Computed values

formula & case & functional & remark & half the slab's total excess 2D stress along the 5.22 Å lattice vector (tensile positive) [N/m] & half the slab's total excess 2D stress perpendicular to the 5.22 Å lattice vector (tensile positive) [N/m] & absolute excess shear stress per surface along the 5.22 Å lattice vector [N/m] \\
\hline
substrate-free HfO₂ film with a thickness of 6 cation layers, cut parallel to the (011) plane of the polar Pca21 crystal & polar along c, both faces bare & r2SCAN+rVV10 & not checked against measurements; includes the effect of the field from its faces' net charge; it may have no barrier to the lower form; only metastable & -1.73 & 4.02 & 1.64 \\